Simulation summary

At the r2SCAN meta-GGA level, BaFeGe2O6 (I4/mmm, No. 139) shows a computed least direct gap of 1.72 eV. At the HSE06 hybrid DFT level, Mg(OH)2·H2O (P1, No. 1) shows a computed least direct gap of 5.94 eV.